silanol-terminated SiO₂ (α-cristobalite, (101) face) with 4.9 single ≡Si–OH sites per nm², Ru atom (in HORu; bonded to O, and to 2 O of the surface) of the adsorbed product of the step O-Ru(EtCp)* + H2O + H2O → O-Ru(OH)* + EtCpH + H2O (earlier: Ru(EtCp)(dmpd) binds at O-H and loses dmpd as Hdmpd; dmpd = 2,4-dimethylpentadienyl), 0.61 nm⁻² coverage / r²SCAN ΔSCF on r²SCAN+rVV10 geometries (remark: not checked against measurements; the product may have lower forms; less sure, as electrons probably drifted into a level that the hole pulls down; about the mean of a spin-split line; functionals disagree widely; less sure for a transition metal in a compound) / core-level Ru 3d5/2 binding-energy shift (relative to Ru bonded to 10 C in gaseous Ru(EtCp)(dmpd)) 3.37 eV / final-state (screening) part of the Ru 3d5/2 shift (relative to Ru bonded to 10 C in gaseous Ru(EtCp)(dmpd)) 0.65 eV
Si(100)-(2×1), with one NH2 and one H on each dimer, and every NH2 on the same side of the row, Ru atom (in O2Ru; bonded to 2 O, and to 3 Si of the surface) of reacted RuO4 (split into ORu (on Si) and 3 × O (on Si)), coverage 0.85 per nm² / r²SCAN ΔSCF on r²SCAN+rVV10 geometries (remark: not checked against measurements; other products may be lower; less sure, as electrons probably drifted into a level that the hole pulls down; less sure for a transition metal in a compound) / core-level Ru 3d5/2 binding-energy shift (relative to Ru bonded to 4 O in gaseous RuO4) -11.97 eV / final-state (screening) part of the Ru 3d5/2 shift (relative to Ru bonded to 4 O in gaseous RuO4) -3.70 eV